DFT results

With r²SCAN, we obtain for tetragonal ZrNiSi₂ [P4/nmm] an enthalpy of formation of -0.68 eV per atom.
With r²SCAN, we obtain for orthorhombic NbPd₂ [Immm] (pressure: 6 GPa) a lowest q = 0 optical phonon frequency ν_opt (minus sign if imaginary) of 140.6 cm⁻¹.